First-principles data

formula & symmetry & system & theory & remark & net spin moment [μB/atom] \\
\hline
MnPtAgPb & P-42m & - & DFT-PBEsol & - & 1.04 \\
KMnB$_{3}$O$_{6}$ & P-1 & - & PBE+U & - & 0.00 \\
Cu$_{3}$Co & Cmmm & at the lattice parameters of Fe$_{3}$Co & DFT (LDA) & - & 0.33 \\
Nb$_{3}$VO$_{8}$ & Cmmm & - & DFT-r2SCAN & not the ground state & 0.33 \\
CdMnZnS$_{3}$ & Imm2 & - & AM05 & not the ground state & 0.83 \\
AgCrS$_{2}$ (silver chromium disulfide) & R3m & -1% equibiaxial strain in (0001) & DFT-PBEsol & - & 0.75 \\
Fe$_{13}$Mn$_{3}$ & P4/mmm & - & WC & - & 1.91 \\
WCo2 & P-3m1 & - & DFT-PBE & doubtful & 0.37 \\
Cd3Cu4O7 & Imm2 & - & AM05+U & - & 0.16 \\
TiCo$_{6}$Ge$_{3}$Si$_{3}$ & P3m1 & biaxially strained by -3% in the (0001) plane, cell otherwise fixed & DFT-PBEsol & - & 0.03 \\
BaCaRu$_{2}$O$_{6}$ & Amm2 & - & revTPSS & - & 0.39 \\
SrNiSi$_{2}$O$_{6}$ & C2/c & - & DFT-PBEsol & - & 0.20 \\